Simulation summary

| Compound | Space group | System | Functional | Remark | E_form [eV atom⁻¹] |
|---|---|---|---|---|---|
| ZnAlSbO | P4/nmm, No. 129 | - | MACE-MPA-0 (machine-learned potential) | - | -1.04 |
| SbAl6P7 | R3m | - | MACE-MPA-0 (machine-learned potential) | - | -0.48 |
| Ni₇PtCoMn₃ | Pmm2, No. 25 | - | PET-OMat-S (machine-learned potential) | - | -0.14 |
| ScInSnTe₄ | - | freestanding sheet | vdW-DF-cx | doubtful: it includes the strain energy of another functional's geometry | -0.53 |